DFT results

CuNi in Pm-3m, at p = 12 GPa; DFT (PBE) (remark: doubtful); density of states within about 0.2 eV of the Fermi level: 1.195 states/eV per atom; spin polarisation near the Fermi level: -43.54 %
As<sub>2</sub>Cl<sub>2</sub>Li<sub>3</sub>Sb in Fmm2, at p = 3 GPa; PBE+D3(BJ) (remark: doubtful); density of states within about 0.2 eV of the Fermi level: 0.147 states/eV per atom
CoRh in P3m1, fixed CoFe cell; DFT-LDA (remark: doubtful); density of states within about 0.2 eV of the Fermi level: 1.305 states/eV per atom; spin polarisation near the Fermi level: -8.24 %; largest spin moment on one atom: 1.290 μB
BiO<sub>2</sub>RhS in P4mm; r2SCAN+rVV10; density of states within about 0.2 eV of the Fermi level: 0.354 states/eV per atom